Relaxed structures from a DFT study of Fe on Al's site at the Al core of the 90° Shockley partial in AlAs (F-43m)

They can include metastable forms and reference structures, such as a clean host or a free molecule. Learned potentials proposed many of the starting structures, and made any amorphous part.

The defect in the dipole's cell (Al287As288Fe, charge +2, net moment 3 μB), relaxed in r2SCAN:
576
Lattice="19.6482 -19.728 0.0167 22.0094 19.728 -0.0284 0 0 16.0645" pbc="T T T"
As 10.991 -10.284 0.02
As 17.982 -10.269 0.008
Al 20.305 -9.451 0.005
As 20.336 -6.987 0.009
As 27.23 -6.994 0.008
Al 22.657 -6.164 0.006
Al 29.539 -6.205 0.028
Al 8.636 -6.13 0.01
As 8.577 -3.654 0.004
As 22.778 -3.698 0.003
As 29.604 -3.738 0.021
Al 25.102 -2.865 -0.005
Al 10.904 -2.786 0.031
As 35.491 2.831 0.002
As 21.16 2.873 -0.005
As 14.296 3.019 0.001
Al 16.627 3.747 0.025
Al 23.502 3.712 -0.006
As 30.65 6.106 0.037
As 16.725 6.189 0.019
As 23.625 6.171 0
Al 12.168 7.019 0.008
Al 19.033 6.998 0.009
Al 25.96 6.986 0.004
Al 32.992 6.955 0.001
As 12.162 9.45 0.011
As 19.064 9.452 0.01
As 26.004 9.453 -0.002
Al 14.466 10.238 0.039
Al 21.369 10.284 -0.002
Al 28.333 10.275 0.009
As 21.337 12.747 -0.01
As 28.321 12.75 -0.009
Al 16.731 13.494 -0.001
Al 23.647 13.572 -0.016
As 10.646 -0.315 0.1
Al 30.633 3.625 0.097
As 14.438 12.681 0.081
Al 31.924 -3.012 0.232
As 32.484 -0.605 0.742
As 34.791 -0.612 1.742
As 12.259 -3.651 1.941
As 28.834 -0.471 1.943
As 14.985 -0.374 1.94
Al 24.326 0.427 1.933
Al 39.371 0.436 1.94
Al 6.516 3.771 1.949
As 22.063 19.315 1.927
As 17.01 -16.842 1.997
Al 19.325 -16.014 1.994
As 19.193 -13.557 2.006
As 26.082 -13.517 1.987
Al 14.487 -12.767 2.015
Al 21.504 -12.737 2.001
As 14.477 -10.282 2.012
As 21.459 -10.277 2.009
As 28.342 -10.257 2.006
Al 23.766 -9.454 2.006
Al 30.655 -9.499 2.024
Al 9.826 -9.432 2.031
Al 16.812 -9.447 2.015
As 30.646 -7.07 2.024
As 16.844 -6.969 2.018
As 23.788 -6.995 2.011
As 9.841 -6.939 2.018
Al 19.185 -6.158 2.014
Al 26.095 -6.18 2.011
Al 12.193 -6.126 1.986
As 5.064 -3.669 2.015
As 19.298 -3.689 2.012
As 26.186 -3.718 2.005
Al 35.158 -3.042 2.016
Al 21.646 -2.865 2.003
Al 28.494 -2.929 2.018
Al 7.392 -2.81 2.024
Al 14.647 -2.835 1.989
As 21.956 -0.41 1.978
As 7.102 -0.344 1.988
Al 4.696 0.437 1.97
Al 17.362 0.43 1.978
As 4.263 2.874 1.976
As 17.723 2.871 2.014
As 24.67 2.873 1.991
Al 34.209 3.578 2.015
Al 20.043 3.706 2.008
Al 27.045 3.674 2.001
As 27.132 6.143 2.007
As 34.157 6.073 1.999
As 13.282 6.214 2.03
As 20.164 6.163 2.013
Al 29.481 6.946 2.047
Al 8.72 7.036 1.969
Al 15.593 6.992 2.032
Al 22.479 6.999 2.009
As 15.612 9.435 2.041
As 29.511 9.433 2.018
As 22.523 9.462 2.007
Al 17.911 10.258 2.019
Al 24.842 10.288 2.004
As 17.878 12.713 2.016
As 24.824 12.756 1.994
Al 20.17 13.554 1.998
Al 27.147 13.588 1.998
As 20.061 16.015 1.979
Al 22.352 16.855 1.968
Al 32.938 -6.293 2.129
As 10.926 2.995 2.054
Al 13.23 3.776 2.054
As 31.767 2.779 2.152
As 32.895 -3.858 2.27
Al 10.641 0.598 2.398
Al 31.071 0.412 2.474
As 3.507 -0.415 3.945
As 38.158 -0.416 3.896
Al 27.673 0.414 3.897
Al 35.767 0.419 3.875
As 20.469 -16.852 4.005
Al 22.764 -16.018 4.004
As 15.692 -13.565 4.018
As 22.644 -13.565 4.013
Al 18.02 -12.738 4.015
Al 24.936 -12.734 4.012
As 10.995 -10.296 4.032
As 17.983 -10.271 4.02
As 24.89 -10.286 4.019
Al 20.307 -9.453 4.019
Al 27.188 -9.48 4.018
Al 13.322 -9.432 4.025
As 20.334 -6.988 4.02
As 27.183 -7.043 4.022
As 13.343 -6.945 4.022
Al 29.498 -6.326 4.029
Al 22.655 -6.167 4.019
Al 8.684 -6.059 4.028
Al 15.688 -6.122 4.027
As 29.487 -3.909 4.011
As 36.299 -3.762 4.044
As 22.765 -3.703 4.013
As 15.777 -3.64 4.034
As 8.711 -3.535 4.021
Al 3.817 -2.871 4.005
Al 11.18 -2.896 4.015
Al 18.158 -2.853 4.024
Al 25.086 -2.88 4.009
As 11.942 -0.552 4.038
As 18.442 -0.398 4.029
As 25.359 -0.422 3.977
Al 1.171 0.426 3.959
Al 20.826 0.424 4.003
Al 8.132 0.67 4.039
As 28.199 2.835 4.031
As 14.34 2.886 4.026
As 21.175 2.871 4.011
As 35.475 2.859 4.001
As 7.569 3.047 4
Al 16.638 3.713 4.035
Al 23.514 3.705 4.003
Al 37.822 3.701 3.975
Al 9.826 3.92 4.022
As 16.722 6.163 4.034
As 23.636 6.169 4.011
As 9.848 6.329 4.007
Al 32.993 6.941 4.015
Al 12.163 7.048 4.029
Al 19.028 6.985 4.023
Al 25.969 6.992 4.012
As 19.059 9.439 4.022
As 12.159 9.478 4.028
As 26.019 9.465 4.009
Al 21.362 10.275 4.014
Al 28.351 10.299 4.018
As 21.328 12.735 4.005
As 28.361 12.789 4.002
Al 16.733 13.51 4.032
Al 23.635 13.561 3.998
As 23.522 16.021 3.98
Al 18.9 16.857 3.976
Al 14.147 0.44 4.087
Al 30.618 3.618 4.148
As 30.646 6.098 4.079
Al 14.473 10.228 4.055
As 14.457 12.66 4.094
Al 31.699 -3.035 4.272
As 31.174 -0.619 4.805
Al 10.461 0.615 5.518
As 28.857 -0.616 5.778
As 34.824 -0.475 5.915
As 6.881 -0.39 5.92
Al 39.337 0.425 5.919
As 22.051 19.32 5.94
As 16.986 -16.85 6.016
Al 19.309 -16.023 6.019
As 19.183 -13.564 6.027
As 26.069 -13.513 6.042
Al 14.525 -12.731 6.033
Al 21.496 -12.744 6.029
As 14.497 -10.258 6.034
As 21.45 -10.284 6.031
As 28.335 -10.233 6.04
Al 23.758 -9.464 6.033
Al 9.828 -9.438 6.038
Al 16.827 -9.435 6.029
As 16.856 -6.963 6.03
As 23.772 -7.008 6.032
As 9.841 -6.946 6.034
Al 19.194 -6.154 6.03
Al 26.081 -6.212 6.035
As 26.146 -3.76 6.027
As 5.027 -3.698 6.008
As 19.309 -3.69 6.029
Al 28.457 -3.036 6.008
Al 21.651 -2.864 6.025
Al 35.137 -2.938 6.033
Al 7.342 -2.828 5.996
As 21.947 -0.409 6.02
Al 4.565 0.426 5.973
Al 24.293 0.437 6.001
As 4.227 2.875 6.006
As 17.741 2.866 6.039
As 24.652 2.882 6.02
As 10.955 2.977 5.959
Al 20.056 3.702 6.026
Al 27.014 3.695 6.017
Al 34.29 3.689 6.045
Al 6.478 3.773 6.032
Al 13.257 3.754 6.022
As 13.288 6.198 6.02
As 20.169 6.161 6.028
As 27.122 6.158 6.026
As 34.207 6.152 6.021
Al 15.595 6.989 6.044
Al 22.483 6.992 6.02
Al 8.701 7.063 6.024
As 29.507 9.444 6.032
As 22.521 9.454 6.02
Al 17.914 10.248 6.031
Al 24.839 10.275 6.016
As 17.886 12.698 6.028
As 24.811 12.74 6.005
Al 20.17 13.558 6.011
Al 27.13 13.565 6.003
As 20.055 16.022 5.988
Al 22.345 16.859 5.983
Al 30.65 -9.477 6.051
As 30.644 -7.043 6.057
Al 32.948 -6.283 6.113
Al 12.191 -6.121 6.057
As 12.256 -3.64 6.092
Al 14.653 -2.804 6.079
Al 17.36 0.423 6.098
Al 29.469 6.965 6.062
As 15.612 9.433 6.06
As 32.916 -3.845 6.196
As 14.99 -0.353 6.227
As 31.951 2.833 6.17
Al 32.603 0.456 6.481
As 10.166 -0.428 7.728
As 25.517 -0.415 7.949
Al 27.912 0.42 7.912
Al 35.986 0.398 7.879
As 20.468 -16.856 8.031
Al 22.765 -16.024 8.042
As 15.694 -13.562 8.043
As 22.652 -13.565 8.041
Al 18.02 -12.735 8.039
As 17.983 -10.269 8.039
As 24.908 -10.263 8.047
Al 20.306 -9.45 8.04
As 20.335 -6.984 8.041
As 27.229 -6.992 8.049
Al 8.61 -6.163 8.037
Al 22.656 -6.161 8.04
Al 15.705 -6.145 8.05
As 36.292 -3.786 8.022
As 8.521 -3.702 8.018
As 22.775 -3.694 8.034
Al 3.825 -2.874 8.02
Al 25.1 -2.864 8.029
Al 10.83 -2.815 7.967
As 3.525 -0.415 8.028
As 38.3 -0.428 7.962
Al 1.163 0.419 8.005
Al 7.898 0.403 7.984
Al 20.84 0.424 8.04
As 35.493 2.83 8.037
As 7.634 2.87 7.99
As 21.174 2.872 8.04
As 28.23 2.856 8.003
As 14.388 3.007 8.037
Al 23.509 3.71 8.031
Al 37.822 3.704 8.012
Al 9.865 3.803 7.977
Al 16.675 3.765 8.04
As 9.855 6.237 8.003
As 16.749 6.204 8.047
As 23.626 6.168 8.034
Al 12.157 7.023 8.018
Al 19.049 7.009 8.037
Al 25.959 6.979 8.036
Al 32.993 6.952 8.032
As 25.997 9.443 8.029
As 12.157 9.454 8.027
As 19.069 9.459 8.041
Al 21.371 10.286 8.028
Al 28.325 10.258 8.039
As 21.331 12.746 8.02
As 28.299 12.726 8.017
Al 16.731 13.495 8.029
Al 23.639 13.566 8.012
As 23.526 16.027 7.993
Al 18.903 16.835 8.003
Al 24.941 -12.715 8.055
As 10.993 -10.288 8.051
Al 13.324 -9.441 8.05
Al 27.21 -9.444 8.056
As 13.359 -6.96 8.055
Al 29.538 -6.203 8.06
As 15.817 -3.678 8.063
As 29.604 -3.737 8.052
Al 18.182 -2.869 8.052
As 18.5 -0.42 8.082
Al 30.632 3.623 8.128
As 30.65 6.104 8.068
Al 14.462 10.24 8.065
As 14.437 12.683 8.109
Al 31.925 -3.011 8.263
Al 13.898 0.62 8.301
As 32.487 -0.604 8.773
Al 11.561 0.645 9.425
As 34.793 -0.613 9.774
As 17.007 -16.845 10.039
Al 19.321 -16.017 10.042
As 19.191 -13.559 10.045
As 26.1 -13.566 10.045
Al 21.501 -12.738 10.047
As 21.458 -10.278 10.046
As 23.788 -6.992 10.047
As 9.841 -6.937 10.042
Al 12.171 -6.044 10.021
As 5.019 -3.703 10.035
As 26.187 -3.717 10.038
As 12.2 -3.526 9.972
Al 35.159 -3.044 10.048
Al 7.337 -2.863 10.041
Al 21.655 -2.865 10.044
As 28.834 -0.471 9.972
As 21.986 -0.412 10.029
Al 24.344 0.428 9.973
Al 39.372 0.433 9.988
As 4.284 2.865 10.027
As 24.675 2.875 10.03
As 10.995 2.993 9.954
Al 34.208 3.577 10.048
Al 6.566 3.709 10.018
Al 20.047 3.706 10.048
Al 27.049 3.675 10.036
Al 13.243 3.877 9.99
As 27.133 6.143 10.041
As 34.155 6.072 10.032
As 20.167 6.163 10.046
As 13.3 6.294 10.039
Al 8.736 6.999 10.035
Al 15.613 7.026 10.048
Al 22.479 6.996 10.042
As 29.512 9.432 10.049
As 22.517 9.457 10.038
Al 17.92 10.272 10.049
Al 24.835 10.276 10.036
As 17.881 12.724 10.048
As 24.807 12.741 10.024
Al 20.173 13.558 10.031
Al 27.126 13.561 10.024
As 20.062 16.018 10.014
Al 22.352 16.854 10.006
As 22.064 19.313 9.995
Al 14.486 -12.771 10.053
As 14.479 -10.287 10.058
As 28.348 -10.286 10.052
Al 16.815 -9.456 10.051
Al 23.765 -9.451 10.052
Al 30.653 -9.504 10.05
Al 9.83 -9.43 10.059
As 30.644 -7.073 10.053
As 16.853 -6.984 10.059
Al 19.19 -6.165 10.054
Al 26.095 -6.179 10.051
As 19.312 -3.699 10.062
Al 28.496 -2.93 10.051
Al 14.641 -2.815 10.051
As 7.03 -0.408 10.101
Al 4.659 0.42 10.054
Al 17.408 0.423 10.111
As 17.733 2.872 10.054
Al 29.483 6.946 10.079
As 15.621 9.462 10.068
Al 32.938 -6.295 10.16
As 15.07 -0.39 10.191
As 31.766 2.779 10.184
As 32.895 -3.86 10.301
Al 31.072 0.411 10.503
As 10.978 -0.232 11.825
As 38.15 -0.418 11.935
Al 27.685 0.415 11.932
Al 35.762 0.418 11.91
As 20.488 -16.852 12.046
Al 22.789 -16.027 12.047
As 13.326 -6.908 12.043
Al 8.658 -6.1 12.049
As 29.488 -3.915 12.043
As 22.775 -3.704 12.05
As 8.638 -3.609 12.03
Al 3.825 -2.883 12.046
Al 25.094 -2.877 12.044
Al 10.998 -2.724 11.989
As 3.536 -0.426 12.047
As 25.375 -0.42 12.016
Al 1.191 0.426 12.025
Al 8.362 0.498 11.992
Al 13.758 0.59 12.048
As 7.736 2.89 12.015
As 35.47 2.857 12.035
As 14.278 2.986 12.018
Al 16.606 3.733 12.035
Al 23.515 3.706 12.041
Al 37.817 3.697 12.012
As 9.897 6.203 12.037
As 23.633 6.168 12.046
Al 32.993 6.946 12.047
Al 19.027 6.991 12.05
Al 25.966 6.987 12.046
As 26.01 9.456 12.042
Al 21.363 10.277 12.047
Al 28.341 10.284 12.049
As 21.329 12.737 12.039
As 28.338 12.765 12.031
Al 23.636 13.559 12.033
As 23.526 16.02 12.017
Al 18.9 16.856 12.012
As 15.69 -13.57 12.053
As 22.655 -13.572 12.052
Al 24.953 -12.752 12.052
Al 18.017 -12.742 12.051
As 10.991 -10.29 12.064
As 17.984 -10.279 12.055
As 24.898 -10.3 12.054
Al 20.306 -9.458 12.054
Al 27.198 -9.495 12.058
Al 13.311 -9.408 12.052
As 27.187 -7.055 12.057
As 20.34 -6.996 12.056
Al 29.501 -6.333 12.063
Al 22.657 -6.166 12.053
Al 15.689 -6.138 12.062
As 36.299 -3.761 12.078
As 15.776 -3.669 12.069
Al 18.159 -2.865 12.065
As 18.51 -0.415 12.109
Al 20.872 0.424 12.061
As 28.203 2.837 12.066
As 21.174 2.874 12.054
Al 9.997 3.756 12.053
As 30.646 6.101 12.112
As 16.718 6.182 12.057
Al 12.166 7.059 12.053
As 19.06 9.445 12.053
As 12.155 9.487 12.057
Al 14.474 10.23 12.085
As 14.457 12.662 12.127
Al 16.734 13.511 12.065
Al 30.62 3.62 12.181
Al 31.7 -3.039 12.304
As 31.178 -0.621 12.835
As 28.863 -0.618 13.812
As 34.818 -0.478 13.948
As 16.988 -16.851 14.048
Al 19.311 -16.024 14.049
As 5.051 -3.689 14.05
Al 28.461 -3.038 14.04
Al 7.379 -2.85 14.036
As 7.142 -0.389 13.966
Al 4.733 0.428 14.007
Al 24.316 0.438 14.041
Al 39.332 0.424 13.955
As 11.049 2.826 14.05
As 4.308 2.867 14.025
Al 6.589 3.709 14.023
Al 13.206 3.85 14.034
Al 8.749 7.004 14.04
As 24.818 12.746 14.041
Al 20.175 13.562 14.045
Al 27.141 13.57 14.039
As 20.061 16.024 14.024
Al 22.353 16.859 14.021
As 22.045 19.316 13.98
As 19.182 -13.566 14.059
As 26.113 -13.564 14.052
Al 14.52 -12.728 14.06
Al 21.495 -12.745 14.056
As 14.493 -10.255 14.052
As 21.451 -10.286 14.062
As 28.353 -10.28 14.066
Al 23.758 -9.463 14.056
Al 30.655 -9.487 14.09
Al 9.828 -9.432 14.074
Al 16.827 -9.443 14.061
As 30.645 -7.052 14.093
As 16.86 -6.977 14.059
As 23.775 -7.008 14.062
As 9.834 -6.938 14.063
Al 32.948 -6.288 14.147
Al 19.196 -6.166 14.061
Al 26.083 -6.212 14.063
Al 12.16 -6.056 14.057
As 26.15 -3.76 14.059
As 19.318 -3.704 14.059
As 12.162 -3.539 14.055
Al 21.66 -2.869 14.058
Al 35.135 -2.941 14.067
Al 14.577 -2.846 14.064
As 14.817 -0.368 14.058
As 21.982 -0.418 14.065
Al 17.306 0.471 14.057
As 17.686 2.898 14.06
As 24.657 2.884 14.055
Al 20.031 3.706 14.055
Al 27.018 3.698 14.052
Al 34.286 3.691 14.078
As 20.157 6.164 14.06
As 27.123 6.16 14.061
As 34.203 6.154 14.053
As 13.306 6.272 14.056
Al 15.612 7.016 14.072
Al 22.477 6.993 14.054
Al 29.47 6.969 14.097
As 29.507 9.448 14.066
As 15.622 9.454 14.093
As 22.52 9.456 14.054
Al 17.922 10.259 14.064
Al 24.84 10.278 14.051
As 17.891 12.706 14.062
As 32.914 -3.849 14.23
Fe 11.883 0.458 14.155
As 31.949 2.833 14.203
Al 32.6 0.455 14.514
Al 27.918 0.419 15.948
Al 35.979 0.398 15.909
As 20.487 -16.853 16.047
Al 22.788 -16.025 16.042
Al 24.95 -12.718 16.042
As 13.35 -6.952 16.04
As 15.796 -3.672 16.047
As 3.58 -0.405 16.015
As 18.455 -0.416 16.035
As 25.526 -0.417 15.989
As 38.289 -0.431 15.991
Al 1.195 0.424 16.013
Al 20.818 0.425 16.041
Al 8.203 0.463 15.991
As 7.688 2.885 16.043
As 28.232 2.856 16.037
Al 37.82 3.707 16.04
Al 9.94 3.76 16.004
As 23.547 16.036 16.03
Al 18.901 16.834 16.035
As 15.692 -13.56 16.07
As 22.66 -13.566 16.057
Al 18.018 -12.734 16.069
As 24.912 -10.265 16.06
Al 13.322 -9.435 16.062
Al 27.214 -9.447 16.064
Al 15.698 -6.145 16.062
As 36.291 -3.787 16.055
Al 3.852 -2.865 16.059
Al 18.167 -2.872 16.056
Al 13.837 0.635 16.057
As 9.883 6.204 16.051
